Simulation summary

At the rev-vdW-DF2 level, trigonal Ge$_{2}$SbAlTe$_{5}$ (space group P3m1, No. 156) shows an E$_{f}$ of -0.18 eV/atom.